{"compound": "amorphous form of InGaZnO4", "system": "O atom (bonded to 3 In; 3.11 Å from the defect) at an O vacancy holding one H (charge -1; as H on metal; the missing O was bonded to 2 In and 1 Ga; nearest metals Ga at 2.1 Å, Ga at 2.3 Å, In at 2.6 Å, In at 2.8 Å and In at 3.5 Å)", "method": "HSE06 on r²SCAN geometries", "remark": "such values missed their lab check; a learned potential made the glass; it may ionize in a larger cell; metals trap two of the electrons, and in HSE06 such forms are almost never as stable as charge +1", "¹⁷O quadrupolar coupling constant C_Q [MHz]": 4.17}